DFT results

At the DFT (PBEsol) level, B2 ScZn shows a ρ of 5.09 g cm⁻³, a formation energy ΔEcp relative to the most competing phases of -54 meV atom⁻¹ and a N(EF) of 0.99 per eV per atom.

At the r2SCAN meta-GGA level, the (130) surface of CuPtSbS2 in Cmc21 shows a workfunction of 5.1 eV.

According to r2SCAN meta-GGA, the (310) surface of Sc2Co5B4 in Pbam has a workfunction of 4.1 eV.

At the r²SCAN+rVV10 level, Se3 Ta1 in P21/m, No. 11 shows an E_f of -0.8 eV/atom.

According to r²SCAN+rVV10, perovskite BiInO3 in Pna21, No. 33 has a CBM effective mass of 1.18 m_0.

According to r2SCAN meta-GGA, the Fe3 Ge1 Rh4(112) surface in P4/mmm, No. 123 has an Ead of H using r²SCAN of -0.746 eV.

At the the study of a defect (r²SCAN, against HSE06's band edges) level, interstitial Cu in La2Mo2O9 in P1 shows an E_f(defect) at EF = (EV + EC)/2 for the most favorable chemical potentials of 0.27 eV and a mid-gap formation enthalpy ΔHf of the Cu interstitial (Δμ_Cu = 0 relative to the element) of 0.27 eV.

At the r²SCAN+rVV10 level, Cu2ZnSiSe2S2 in C2 shows a mean atomic volume of 19 Å³/atom.

According to G₀W₀@r²SCAN (with r²SCAN's spin-orbit coupling added), As3 Be2 P1 Sn2 in C2, No. 5 has a smallest direct bandgap in single-shot GW (G₀W₀) with spin–orbit effects of 1.64 eV and a calculated energy difference between the lowest direct and fundamental quasiparticle gaps (G₀W₀ including spin–orbit coupling) of 0.15 eV.

According to the study of a defect (r²SCAN+rVV10, against HSE06's band edges), Al_i in Cd2 Hg2 Se5 Zn1 in I-4m2, No. 119 has an E_f(defect) at EF = (EV + EC)/2 for the most favorable chemical potentials of 0.80 eV and a formation energy of the interstitial with the Fermi level at midgap, referenced to the pure element of -1.06 eV.

According to HSE06 hybrid DFT, ordered In0.75Ga0.25N in Cm, No. 8 has a magnetization M of 0.0 μB/atom.

According to r2SCAN meta-GGA, Al1 Ca1 Mg11 in C2/m, No. 12 has an elastic shear modulus of 27 GPa and an E-modulus of 65 GPa.

According to r2SCAN meta-GGA, the β-HgS(210) surface has a specific surface energy of 0.3 J m-2.

At the r2SCAN meta-GGA level, the Ni6 O7(104) surface in P-1, No. 2 shows a ΔE_COOH* (r2SCAN) of -0.59 eV, a ΔE_HCOO* (r2SCAN) of -0.93 eV and a r²SCAN relative adsorption energy ΔΔE_ads(COOH − HCOO) of 0.34 eV.

According to r²SCAN+U, magnetoplumbite-type LaFe12O19 (element: O, face: (1 0 0)) has a surface V_O formation energy of 1.96 eV.

According to r2SCAN meta-GGA, N5 Ta3 in Cmcm, No. 63 has an ion-clamped dielectric constant (r²SCAN) of 9.41.

According to r2SCAN meta-GGA, NaBaRhH6 in F-43m has a ρ of 3.80 g cm⁻³, a formation energy ΔEcp relative to the most competing phases of -25 meV atom⁻¹ and a cohesive energy (E_coh) of 3.07 eV/atom.

At the r²SCAN+rVV10 level, the Ga1 Ge1 S1(0001) surface in P-3m1, No. 164 shows an E_vac − E_VBM of 4.8 eV.

According to r2SCAN meta-GGA, trigonal PtBi2 in P31m, No. 157 has a ρ of 12.65 g cm⁻³, a formation energy ΔEcp relative to the most competing phases of 55 meV atom⁻¹, a cohesive energy (E_coh) of 3.64 eV/atom and a N(EF) of 0.31 per eV per atom. Experimentally, PtBi2 (pyrite, Pa-3) has a density of 13.526 g/cm³ (298 K).

At the HSEsol level, Ag16Be8SnSi7Te32 in I-4 shows an E_f of -0.2 eV/atom.

According to r²SCAN+U, scaled to measurement, hexagonal RbMgF3 in P63/mmc, No. 194 has a r2SCAN+U-derived photon energy of Mn(II) emission of 2.12 eV.

At the the study of doping limits (r²SCAN, against HSE06's band edges) level, ordered Sn0.5Ge0.5O2 in Cmmm, No. 65 shows an n-type pinning energy below the CBM of -1.84 eV and a p-type Fermi level limit above Ev of 0.89 eV.

According to r2SCAN meta-GGA, Bi2 O9 Si3 in P63/m, No. 176 has a ρ of 5.56 g cm⁻³, a formation energy ΔEcp relative to the most competing phases of 3 meV atom⁻¹ and a cohesive energy (E_coh) of 5.60 eV/atom.

At the r²SCAN+U level, Li1 O48 Sr7 W16 in P1, No. 1 shows a mean atomic volume of 14 Å³/atom.